DFT results

| Crystal | Symmetry | Case | Functional | Remark | Result |
|---|---|---|---|---|---|
| WSTe | - | sheet | DFT (r2SCAN) | - | lattice parameter a 3.369 angstrom; b 5.797 angstrom; height difference Δz between the highest and lowest atoms 3.679 angstrom |
| F$_5$InMg | C2/c | - | hybrid DFT (HSE06) | - | lattice parameter a 8.688 angstrom; b 6.394 angstrom; length of lattice vector c 7.321 angstrom |
| LaPd3Ge | Imma | - | DFT-PBEsol | - | lattice parameter a 5.439 angstrom; b 8.573 angstrom; length of lattice vector c 8.337 angstrom; mass density 9.069 g cm⁻³; mean nearest-neighbour distance 2.609 angstrom; mean Ge–neighbor distance (6 nearest neighbors) 2.493 angstrom |
| chalcopyrite silver gallium sulfide | I-42d | point defect Te$_{\mathrm{Ag}}$, 25% Te | DFT (r2SCAN) | - | lattice parameter a 5.979 angstrom; length of lattice vector c 9.953 angstrom; ⟨d$_{NN}$⟩ (dopant site, 4-fold coordination) 2.867 angstrom; ΔV$_{atom}$/V$_{atom}$ 3.238 % |
| ordered Mg$_{0.5}$Zn$_{1.5}$SnO$_4$ | C2/m | point defect F$_{\mathrm{O}}$ (next to 1 Mg, 2 Sn and 1 Zn), 1 in 16 | DFT (r2SCAN) | - | lattice parameter a 10.56 angstrom; b 6.290 angstrom; length of lattice vector c 6.055 angstrom; ⟨d$_{NN}$⟩ (dopant site, 4-fold coordination) 2.242 angstrom; ΔV$_{atom}$/V$_{atom}$ 2.505 % |
| Au$_5$Cu$_3$ | Cmmm | point defect Cd$_{\mathrm{Au}}$ (site 1 of 3), 1 in 20 | DFT (r2SCAN) | doubtful: the k-mesh, or the interpolation on it, may be too coarse | lattice parameter a 7.669 angstrom; b 8.104 angstrom; length of lattice vector c 3.972 angstrom |
| In2Si2O7 | C2/m | Ru substituting for In, 1 in 6 | hybrid DFT (HSE06) | - | lattice parameter a 6.582 angstrom; b 8.614 angstrom; length of lattice vector c 4.682 angstrom; ⟨d$_{NN}$⟩ (dopant site, 6-fold coordination) 2.069 angstrom; ΔV$_{atom}$/V$_{atom}$ -1.625 % |
| Cu | Fm-3m | V substituting for Cu, 6.25% V | DFT (r2SCAN) | - | lattice parameter a 3.603 angstrom; ⟨d$_{NN}$⟩ (dopant site, 12-fold coordination) 2.568 angstrom; ΔV$_{atom}$/V$_{atom}$ 2.336 % |
| Co$_3$O$_6$Y | C2/m | point defect Mn$_{\mathrm{Co}}$ (site 1 of 2), 1 in 9 | DFT (r2SCAN) | - | lattice parameter a 4.947 angstrom; b 8.428 angstrom; length of lattice vector c 5.513 angstrom; ⟨d$_{NN}$⟩ (dopant site, 6-fold coordination) 1.984 angstrom; ΔV$_{atom}$/V$_{atom}$ 1.980 % |
| AuCuPd$_6$Sn$_4$ | P-3m1 | - | DFT (r2SCAN) | - | lattice parameter a 4.547 angstrom; length of lattice vector c 11.31 angstrom |
| V3Rh2 | Fmmm | - | DFT (r2SCAN) | - | lattice parameter a 4.169 angstrom; b 4.175 angstrom; length of lattice vector c 15.57 angstrom; mass density 8.791 g cm⁻³; mean nearest-neighbour distance 2.522 angstrom; mean Rh–neighbor distance (4 nearest neighbors) 2.513 angstrom |
| BrF$_2$Rb | P6$_3$/mmc | - | DFT (r2SCAN) | - | lattice parameter a 4.588 angstrom; length of lattice vector c 11.82 angstrom |
| Mn$_4$Ti$_5$W | P4/mmm | - | DFT-PBEsol | - | lattice parameter a 2.960 angstrom; length of lattice vector c 15.16 angstrom |
| Au$_2$CdSe$_4$Si | Pmn2$_1$ | - | hybrid DFT (HSE06) | - | lattice parameter a 8.072 angstrom; b 7.777 angstrom; length of lattice vector c 6.789 angstrom; mass density 6.626 g cm⁻³; mean nearest-neighbour distance 2.377 angstrom; mean Cd–neighbor distance (6 nearest neighbors) 2.840 angstrom |
| Cu$_2$GeO$_4$ | C2/c | point defect Fe$_{\mathrm{Ge}}$, 1 in 4 | DFT (r2SCAN) | - | lattice parameter a 7.910 angstrom; b 7.897 angstrom; length of lattice vector c 6.252 angstrom; ⟨d$_{NN}$⟩ (dopant site, 4-fold coordination) 1.841 angstrom; ΔV$_{atom}$/V$_{atom}$ -0.648 % |
| Ti$_5$WZn$_2$ | I4/mmm | point defect Hf$_{\mathrm{Ti}}$ (next to 8 Ti, 2 W and 4 Zn), 1 in 20 | DFT (r2SCAN) | - | lattice parameter a 4.510 angstrom; length of lattice vector c 12.69 angstrom; ⟨d$_{NN}$⟩ (dopant site, 14-fold coordination) 2.988 angstrom; ΔV$_{atom}$/V$_{atom}$ 1.018 % |
| CoSiY | P4/nmm | point defect Hf$_{\mathrm{Y}}$, 1 in 8 | DFT (r2SCAN) | - | lattice parameter a 3.863 angstrom; length of lattice vector c 6.865 angstrom; ⟨d$_{NN}$⟩ (dopant site, 8-fold coordination) 2.743 angstrom; ΔV$_{atom}$/V$_{atom}$ -2.608 % |
| ordered CoAs$_{0.25}$Sb$_{0.75}$ | Pmm2 | point defect Ga$_{\mathrm{Sb}}$ (site 2 of 3), 1 in 12 | DFT (r2SCAN) | - | lattice parameter a 3.748 angstrom; b 5.117 angstrom; length of lattice vector c 6.508 angstrom; ⟨d$_{NN}$⟩ (dopant site, 6-fold coordination) 2.518 angstrom; ΔV$_{atom}$/V$_{atom}$ -1.153 % |
| FeMnNi$_6$ | P4/mmm | - | DFT-PBEsol | - | lattice parameter a 3.497 angstrom; length of lattice vector c 14.02 angstrom |
| Na$_4$TiO$_4$ (sodium orthotitanate) | P-1 | - | DFT (r2SCAN) | - | lattice parameter a 5.728 angstrom; b 5.740 angstrom; length of lattice vector c 8.650 angstrom |
| AlC$_2$RuZr$_4$ | P-6m2 | - | DFT (r2SCAN) | - | lattice parameter a 3.282 angstrom; length of lattice vector c 14.13 angstrom; mass density 6.514 g cm⁻³; mean nearest-neighbour distance 2.451 angstrom; closest atom–atom distance 2.273 angstrom |
| EuHfS$_3$ | Pnma | - | DFT-PBEsol | - | lattice parameter a 7.044 angstrom; b 9.509 angstrom; length of lattice vector c 6.451 angstrom; mass density 6.558 g cm⁻³; mean nearest-neighbour distance 2.575 angstrom; closest atom–atom distance 2.496 angstrom |
| SiTe2 | - | sheet | DFT (r2SCAN) | - | lattice parameter a 6.837 angstrom; b 8.872 angstrom; height difference Δz between the highest and lowest atoms 3.736 angstrom |
| In6N4PAs | P3m1 | - | DFT (r2SCAN) | - | lattice parameter a 3.744 angstrom; length of lattice vector c 18.76 angstrom |
| tetradymite Bi$_2$STe$_2$ | - | point defect Mg$_{\mathrm{Bi}}$, 1 in 14 | r2SCAN+D3(BJ) | - | lattice parameter a 4.236 angstrom; length of lattice vector c 30.07 angstrom; ⟨d$_{NN}$⟩ (dopant site, 6-fold coordination) 2.836 angstrom; ΔV$_{atom}$/V$_{atom}$ -2.197 % |
| rock-salt InP | Fm-3m | As substituting for P, 1 in 27 | DFT (r2SCAN) | - | lattice parameter a 5.503 angstrom; ⟨d$_{NN}$⟩ (dopant site, 6-fold coordination) 2.808 angstrom; ΔV$_{atom}$/V$_{atom}$ 0.386 % |
| RhV$_7$ | Im-3m | point defect Cu$_{\mathrm{Rh}}$, 1 in 4 | DFT (r2SCAN) | - | lattice parameter a 5.946 angstrom; ⟨d$_{NN}$⟩ (dopant site, 8-fold coordination) 2.589 angstrom; ΔV$_{atom}$/V$_{atom}$ -0.343 % |
| NbSiSe | P4/nmm | Zn substituting for Si, 1 in 8 | r2SCAN+D3(BJ) | - | lattice parameter a 3.419 angstrom; length of lattice vector c 9.289 angstrom; ⟨d$_{NN}$⟩ (dopant site, 8-fold coordination) 2.541 angstrom; ΔV$_{atom}$/V$_{atom}$ -0.663 % |
| Ta (tantalum) | Im-3m | point defect Cr$_{\mathrm{Ta}}$, 1 in 32 | DFT (r2SCAN) | - | lattice parameter a 3.293 angstrom; ⟨d$_{NN}$⟩ (dopant site, 8-fold coordination) 2.757 angstrom; ΔV$_{atom}$/V$_{atom}$ -1.104 % |
| CuPtZr$_4$ | P4/mmm | - | DFT (r2SCAN) | - | lattice parameter a 3.308 angstrom; length of lattice vector c 10.83 angstrom |
| W3Si4 | I4/mmm | - | DFT (r2SCAN) | - | lattice parameter a 3.182 angstrom; length of lattice vector c 19.00 angstrom; mass density 11.46 g cm⁻³; mean nearest-neighbour distance 2.576 angstrom; closest atom–atom distance 2.563 angstrom |
| chalcopyrite magnesium germanium arsenide | - | point defect Pt$_{\mathrm{Mg}}$, 1 in 8 | DFT (r2SCAN) | - | lattice parameter a 6.004 angstrom; length of lattice vector c 10.79 angstrom; ⟨d$_{NN}$⟩ (dopant site, 4-fold coordination) 2.447 angstrom; ΔV$_{atom}$/V$_{atom}$ -1.404 % |